First-principles data

Formula; Space group; Case; measured; Method; Remark; Result
Na4H3F; Pm-3m; -1% uniaxial strain along [110]; -; PBEsol; -; calculated min. direct gap 4.559 eV
Al5BP6; Cm; -; -; LDA; doubtful: it includes the strain energy of another functional's geometry; formation energy from the elements -0.5 eV per atom
perovskite Ti3AlN; -; -1.5% uniaxial strain along [110]; -; MACE-MPA-0+D3(BJ) (machine-learned potential); -; mean atomic volume 13 Å³ per atom
Cd4PTe2Br; Pmm2; -; -; PET-MAD-S 1.6 (machine-learned potential); -; mean atomic volume 33 Å³ per atom
Co2PtNiSi4; Pm; -; -; MACE-MPA-0 (machine-learned potential); -; lowest zone-center optical phonon frequency (negative if imaginary) 101.7 cm-1
MgNiTi2O6; R3; +2% biaxial strain in the (0001) plane; -; r2SCAN; -; magnetization M 0.2 μB per atom
GaTaO4; Cmc2_1; +1% biaxial strain in the (010) plane; -; PBE; -; "largest Ga–ligand distance in the first coordination shell 2.059 Å; lattice strain Δd/d0 of the (010) planes -0.952 %"
cubic WO3; -; -; WO3 (phase not stated): Debye temperature 380 K (1 to 55 K, calorimetric, heat capacity); PBE; -; "isotropic Poisson ratio (VRH) 0.269; polycrystalline longitudinal elastic wave velocity vl 7.644 km/s; transverse elastic wave velocity in the polycrystal 4.298 km/s; Debye temperature from elastic wave velocities 590.5 K"
hcp In; P6_3/mmc; -; -; PBEsol; without LO-TO splitting; top zone-centre optical mode 122 cm-1
hcp Hf; -; -; density 13.3 g/cm³ (hcp, 298 K), a = 3.195 Å; PBEsol; -; "mass per unit volume 13.64 g/cc; average nearest-neighbour interatomic distance 3.101 Å; a-axis lattice constant 3.164 Å; c-axis length 5.012 Å; mean bond length between the Hf site and its 12 nearest neighbours 3.133 Å"
WSeTe; -; isolated sheet; -; TPSS; doubtful; E_vac − E_CBM 3.9 eV
ordered In0.75Ga0.125Al0.125N; Pm; -; -; SevenNet-l3i5+D3(BJ) (machine-learned potential); -; formation energy from the elements -0.2 eV per atom